Computed values

hexagonal lanthanum(III) oxide, complex formed by substitutional nitrogen on the oxygen site and substitutional zirconium on the lanthanum site, charge -2, on the O site with 6 La at 2.73 Å, atom: O with 3 La at 2.40 to 2.56 Å and 1 Zr at 2.41 Å, 2.4 Å from the defect / PBEsol ΔSCF on r²SCAN geometries (remark: such values missed their lab check) / ΔE_B(O 1s) relative to the same site in the perfect lattice -0.44 eV / ΔE_B(O 1s) relative to the perfect-crystal O site average -0.32 eV
a-InGaO (In:Ga = 3:1), O atom (neighbours Ga at 1.84 Å (which has 5 O), Ga at 2.01 Å (6 O), In at 2.14 Å (5 O), In at 2.33 Å (5 O); 2.84 Å from the defect) at an O vacancy holding one H (charge +1; as H on metal; the missing O was bonded to 4 In; nearest metals In at 2.2 Å, In at 2.4 Å, In at 2.6 Å, In at 2.7 Å and Ga at 2.9 Å) / r²SCAN ΔSCF (remark: not checked against measurements; a learned potential made the glass; without the cell's charged background, about 0.2 eV higher per unit of positive charge) / core-electron binding energy shift ΔCEBE of O 1s from the O mean in the defect-free film 0.51 eV
amorphous SiO2 capped with amorphous HfO2, O atom (bonded to 1 H at 0.96 Å and 3 Hf at 2.21 to 2.62 Å; bonded to the added H; 1.7 Å into the amorphous HfO2 from the interface) at an O vacancy with added H (charge +3; 0.9 Å into the amorphous HfO2 from the interface) in a stack / r²SCAN ΔSCF on HSE06 geometries (remark: atoms' shifts narrowly missed their lab check; one small model of the interface; includes a wider rearrangement of the stack; atoms move off their sites; the passivant doesn't stay bonded at the defect) / O 1s core-level shift (CLS) referenced to the same atom in the defect-free cell 1.88 eV
a-In–Ga–Zn–O with cation ratio In:Ga:Zn = 2:1:2, O atom (neighbours Zn at 1.95 Å (which has 4 O), Ga at 2.02 Å (4 O), In at 2.18 Å (5 O), Zn at 2.23 Å (4 O); 2.81 Å from the defect) at an O vacancy holding one H (charge +1; as H on metal; the missing O was bonded to 1 Ga and 3 Zn; nearest metals Zn at 2.0 Å, Zn at 2.2 Å, Ga at 2.3 Å, Zn at 2.7 Å and Zn at 3.3 Å) / r²SCAN ΔSCF (remark: not checked against measurements; a learned potential made the glass; without the cell's charged background, about 0.2 eV higher per unit of positive charge) / core-electron binding energy shift ΔCEBE of O 1s from the O mean in the defect-free film 0.74 eV
Al2O3-on-GaN heterostructure with (0001) substrate orientation, added O atom (bonded to 3 Ga at 1.92 to 1.93 Å; 1.2 Å into the GaN from the interface at the N face (000-1) of GaN) at an N dangling bond (backed by three Ga) with O in place of the N (charge 0; 1.2 Å into the GaN from the interface at the N face (000-1) of GaN) in a stack / r²SCAN ΔSCF on HSE06 geometries (remark: atoms' shifts narrowly missed their lab check; one small model of the interface; the glass has partly ordered; includes this model's interface dipole) / core-level shift (CLS) of O 1s from its mean binding energy inside the pristine (defect-free) amorphous Al2O3 -0.32 eV
α-cristobalite SiO2(101) surface with 4.9 single silanol groups per nm², O atom (in C4H12NO3Si; bonded to O and Si) of the adsorbed product of the step O-SiH2(NHtBu)* + O3 → O-SiH(NHtBu)(OOOH)* (earlier: SiH2(NHtBu)2 binds at O-H and loses NHtBu as tBuNH2), coverage 0.61 × 10¹⁴ cm⁻² / HSE06 ΔSCF on r²SCAN+rVV10 geometries (remark: not checked against measurements; the product may have lower forms; less sure, as electrons probably drifted into a level that the hole pulls down) / O 1s core-level shift with respect to O bound to another O in gaseous O3 -2.84 eV
amorphous-SiO2/β-Ga2O3(001) stack, O atom (bonded to 1 Si at 1.64 Å and 2 Ga at 1.94 to 1.96 Å; 0.6 Å into the β-Ga2O3 from the interface) in a stack / r²SCAN ΔSCF on HSE06 geometries (remark: atoms' shifts narrowly missed their lab check; one small model of the interface) / O 1s binding energy shift with respect to the average peak position within the β-Ga2O3 0.35 eV
4H-SiC(11-20) surface covered with nitrided SiO2, O atom (bonded to 2 Si at 1.59 to 1.74 Å with an angle of 128°; 2.2 Å from the defect's centre; 4.0 Å into the amorphous SiO2 from the interface) at interstitial H (charge -1; 3.5 Å into the amorphous SiO2 from the interface) in a stack / r²SCAN ΔSCF on HSE06 geometries (remark: atoms' shifts narrowly missed their lab check; one small model of the interface) / core-level shift (CLS) of O 1s from its mean binding energy inside the pristine (defect-free) amorphous SiO2 -2.31 eV
monoclinic gallia, complex formed by substitutional hafnium on the gallium site and interstitial hydrogen, charge 0, on the Ga site with 6 O at 1.94 to 2.07 Å, atom: O with 2 Ga at 1.86 to 1.87 Å and 1 Hf at 2.05 Å, 2.1 Å from the defect / r²SCAN ΔSCF (remark: such values missed their lab check) / ΔE_B(O 1s) relative to the same site in the perfect lattice 0.27 eV / ΔE_B(O 1s) relative to the perfect-crystal O site average 0.39 eV / initial-state contribution to the O 1s core-level shift relative to the same site in the perfect crystal 0.32 eV / screening contribution to the O 1s binding-energy shift with respect to the corresponding site in the pristine crystal -0.05 eV
a-InZnO (In:Zn = 2:1), O atom (neighbours In at 2.10 Å (which has 4 O), In at 2.11 Å (5 O), In at 2.17 Å (5 O); 1.89 Å from the defect) at an O vacancy (charge +2; the missing O was bonded to 2 In and 1 Zn; nearest metals In at 2.4 Å, Zn at 2.6 Å, In at 2.8 Å, In at 3.0 Å and In at 3.1 Å) / HSE06 ΔSCF on r²SCAN geometries (remark: not checked against measurements; a learned potential made the glass; without the cell's charged background, about 0.2 eV higher per unit of positive charge) / core-electron binding energy shift ΔCEBE of O 1s from the O mean in the defect-free film 0.46 eV
amorphous In-Ga-Zn oxide (In:Ga:Zn = 3:2:1), O atom (neighbours In at 2.11 Å (which has 6 O), In at 2.16 Å (6 O), Zn at 2.27 Å (5 O), In at 2.32 Å (6 O)), defect-free, quenched sample 3 / HSE06 ΔSCF on r²SCAN geometries (remark: not checked against measurements; a learned potential made the glass) / core-electron binding energy shift ΔCEBE of O 1s from the O mean in the defect-free film -0.49 eV
a-In–Ga–Zn–O with cation ratio In:Ga:Zn = 1:3:6, O atom (neighbours Ga at 1.87 Å (which has 4 O), Zn at 1.99 Å (4 O), Zn at 2.02 Å (4 O), Zn at 2.26 Å (3 O); 3.45 Å from the defect) at an O vacancy (charge 0; the missing O was bonded to 4 Zn; nearest metals Zn at 1.6 Å, Zn at 1.8 Å, Zn at 1.8 Å, Zn at 2.9 Å and Zn at 3.1 Å) / LAK ΔSCF on r²SCAN geometries (remark: not checked against measurements; a learned potential made the glass) / core-electron binding energy shift ΔCEBE of O 1s from the O mean in the defect-free film -0.03 eV
Al2O3 layer on the (001) surface of silicon, O atom (bonded to 3 Al at 1.80 to 1.90 Å; 1.4 Å from the defect's centre; 4.7 Å into the amorphous Al2O3 from the interface) at an O vacancy (charge +2; 4.3 Å into the amorphous Al2O3 from the interface) in a stack / PBEsol ΔSCF on HSE06 geometries (remark: atoms' shifts narrowly missed their lab check; one small model of the interface; includes a wider rearrangement of the stack; an unsure alignment) / O 1s core-level shift (CLS) referenced to the same atom in the defect-free cell 0.86 eV / initial-state contribution to the O 1s core-level shift relative to the same atom without the defect 0.85 eV / final-state contribution to the O 1s core-level shift relative to the same atom without the defect 0.01 eV
amorphous InGaZnO4, O atom (neighbours Ga at 2.02 Å (which has 5 O), In at 2.08 Å (5 O), In at 2.10 Å (5 O), Zn at 2.40 Å (5 O); 2.55 Å from the defect) at an O vacancy with one H 2.2 Å away (charge -1; as H on metal; the missing O was bonded to 1 In, 1 Ga and 1 Zn; the metals nearest to the vacant site are In at 1.6 Å, Ga at 1.7 Å, Zn at 2.5 Å, Zn at 2.7 Å and Ga at 3.7 Å) / HSE06 ΔSCF on r²SCAN geometries (remark: not checked against measurements; a learned potential made the glass; metals trap two of the electrons, and in HSE06 such forms are almost never as stable as charge +1; without the cell's charged background, about 0.2 eV higher per unit of positive charge) / core-electron binding energy shift ΔCEBE of O 1s from the O mean in the defect-free film -0.49 eV
Si(001)/SiO2/ZrO2 stack, O atom (bonded to 2 Si at 1.67 to 1.68 Å with an angle of 168°; 1.7 Å from the defect's centre; 2.5 Å into the amorphous SiO2 from the Si/SiO2 interface at the channel's upper face) at interstitial H (charge +1; 1.0 Å into the amorphous SiO2 from the Si/SiO2 interface at the channel's upper face) in a stack / r²SCAN ΔSCF on HSE06 geometries (remark: atoms' shifts narrowly missed their lab check; one small model of the interface) / O 1s core-level shift (CLS) referenced to the same atom in the defect-free cell 0.83 eV
Si4O5N2 on Si(001), O atom (bonded to 2 Si at 1.63 to 1.65 Å with an angle of 168°; 5.4 Å from the defect's centre; 0.5 Å into the amorphous Si4O5N2 from the interface) at an N vacancy (charge -1; 1.6 Å into the amorphous Si4O5N2 from the interface) in a stack / r²SCAN ΔSCF on HSE06 geometries (remark: atoms' shifts narrowly missed their lab check; one small model of the interface) / core-level shift (CLS) of O 1s from its mean binding energy inside the pristine (defect-free) amorphous Si4O5N2 -1.16 eV